Computed values

| Crystal | Space group | Case | Functional | Result |
|---|---|---|---|---|
| Co3Ti3Ge2Si | P-6 | +2% (0001) biaxial strain | DFT-PBEsol | εzz (z normal to the (0001) plane) -2.087 % |
| HgSbSe2 | P3m1 | - | DFT-PBE | cell volume per atom 35 A^3/atom |
| Sc2LuYO6 | P-6m2 | - | DFT-PBE | cell volume per atom 13 A^3/atom |
| GaB2N2Sb | P3m1 | - | PET-OMat-S (machine-learned potential) | cell volume per atom 12 A^3/atom |
| Ni2Co2Zr3Sr3 | Cm | - | PET-OMat-S (machine-learned potential) | E_form 0.1 eV atom⁻¹ |
| TiTaS2Se2 | P3m1 | - | DFT (LDA) | mean density of states in a window of roughly ±0.4 eV centred on EF 0.554 states/eV per atom |
| Sc2NbVAl4Sb4 | C222 | - | rSCAN | mean density of states in a window of roughly ±0.4 eV centred on EF 0.495 states/eV per atom |
| beta-PtO2 | Pnnm | -1.2% biaxial strain in the (001) plane | DFT-PBE | cell volume per atom 11 A^3/atom |